Computed values

Task: estimate the PBEsol result for HfZr4N (hafnium zirconium nitride) (C2/c).
Answer: formation energy per atom -0.7 eV atom⁻¹

Q: What does r2SCAN+rVV10 give for the (13-1) facet of AgAu2In3O6 (silver gold indium oxide) (C2/m)?
A: The E_vac − E_VBM is 5.4 eV.

Q: What does r2SCAN give for calcium zinc oxysulfide (20-21) (P6_3mc) (remark: may be polar)?
A: The γ_surf is 0.8 J/m2.

Task: estimate the r2SCAN, against HSE06's band edges result for interstitial Cl in MgHfO3 (R3c).
Answer: donor transition level below the conduction band minimum 4.80 eV

Q: What does the study of adsorption in BEEF-vdW (on RPBE's structures) give for the (110) surface of Fe3Si (Fm-3m) (slab: large)?
A: The BEEF-vdW error estimate for E_ads(H) is 0.09 eV, the BEEF-vdW error estimate for E_ads(N) is 0.33 eV and the spread of the difference between the H* and N* binding energies across the BEEF-vdW ensemble is 0.27 eV.

Q: What does r2SCAN give for strontium metagermanate (I4_1/a)?
A: The total magnetic moment per atom is 0.0 Bohr magnetons per atom.

Q: What does r2SCAN give for the Pr-Zr-Ir compound Pr2ZrIr (P4/nmm) (remark: 4f moments left out)?
A: The total magnetic moment per atom is 0.0 Bohr magnetons per atom.

Q: What does HSE06 give for K3SeF (Pnma)?
A: The total magnetic moment per atom is 0.0 Bohr magnetons per atom.

Task: estimate the r2SCAN result for the Ta-Os compound Ta2Os (I4/mmm).
Answer: formation energy per atom -0.3 eV atom⁻¹

Q: What does r2SCAN+rVV10 give for Ra2P2S6 (P-3m1)?
A: The density is 4.69 g cm⁻³, the energy relative to competing phases is 26 meV atom⁻¹ and the cohesive energy is 4.24 eV atom⁻¹.

Q: What does r2SCAN+rVV10 give for Sr2Ca5Cd2Se3S6 (0001) (P-3m1)?
A: The γ_surf is 0.7 J/m2.

Q: What does r2SCAN+rVV10 give for the (001) facet of Cs2SrF4 (cesium strontium fluoride) (I4/mmm)?
A: The γ_surf is 0.3 J/m2.